First-principles data

## Zr5FePt2 in Pbam, (010) surface, 10.3 Å film
DFT-r2SCAN results
electron work function: 3.51 eV

## Hf2TaGe6 in C222, (001) surface, 6.9 Å film
DFT-HSE06 results
electron work function: 4.06 eV

## MoCr, (010) thin film, about 11 Å thick ({110} on the underlying cubic axes)
DFT-PBEsol results
electron work function: 4.67 eV

## HfZrAsP in P-3m1, (11-20) surface, 7.4 Å film
DFT-PBEsol results
electron work function: 4.06 eV

## CoNi2Al2, (001) thin film, about 7 Å thick (on the ordered crystal's own axes)
DFT-r2SCAN results
electron work function: 4.74 eV

## Li2IrCl6 in R-3, sheet, 1 layer
r²SCAN+rVV10 results
electron work function: 7.15 eV

## TiMnPtAl in F-43m, (110) surface, 8.5 Å film
DFT-PBEsol results
electron work function: 4.72 eV

## Pd2AuCu3 in P4/mmm, (110) surface, 4.3 Å film
DFT-r2SCAN results
electron work function: 5.10 eV

## TiNb2 in I4/mmm, (110) surface, 11.5 Å film
DFT-PBEsol results
electron work function: 4.62 eV

## Zr3Se4, (001) thin film, about 12 Å thick, with Te for the outermost Se
BEEF-vdW results
electron work function: 4.77 eV

## Sc2Pt4AlSi in Amm2, (010) surface, 8.8 Å film
DFT-HSE06 results
electron work function: 4.12 eV

## ScSbSe3, Pb atom occupying a Sb lattice site in a sheet, 1 in 4
DFT-HSE06 results
remark: doubtful
electron work function: 6.27 eV

## Co5NiCu in R3m, (11-20) surface, 3.7 Å film
DFT-r2SCAN results
electron work function: 4.33 eV

## AuPd2InSn2, (10-10) thin film, about 12 Å thick (on the ordered crystal's own axes), with Pb for the outermost Sn
DFT-r2SCAN results
remark: doubtful: the cells may differ in a second way, such as a distortion that only some of them made, so their differences needn't come from the stated change
electron work function: 3.93 eV

## InGaBi2, (110) film, about 13 Å thick (on the ordered crystal's own axes), with P for the outermost Bi
DFT-PBEsol results
electron work function: 4.26 eV

## TiMn2Ga5 in I4/mmm, (100) surface, 5.7 Å film
vdW-DF-C09 results
electron work function: 4.38 eV

## V4Rh in C2/m, (001) surface, 10.5 Å film
DFT-HSE06 results
electron work function: 3.80 eV

## Cu4Al3 in R3m, (11-20) surface, 6.8 Å film
PBEsol+D3(BJ) results
electron work function: 4.37 eV

## Hf4NbZn5 in P4/mmm, (101) surface, 13.0 Å film
DFT-PBEsol results
electron work function: 4.03 eV

## MgZrPdCu in F-43m, (110) surface, 6.8 Å film
DFT-r2SCAN results
electron work function: 3.77 eV

## BaMo3Te3, (0001) thin film, about 11 Å thick
optB88-vdW results
electron work function: 3.51 eV

## Ru4Rh3 in P63/m, (0001) surface, 8.5 Å film
DFT (LDA) results
electron work function: 5.27 eV

## ZrRuRhGa in F-43m, (110) surface, 4.4 Å film
rev-vdW-DF2 results
electron work function: 4.41 eV

## Rh2CoSe6, (100) thin film, about 9 Å thick (on the ordered crystal's own axes), with Te for the outermost Se
DFT-HSE06 results
electron work function: 4.76 eV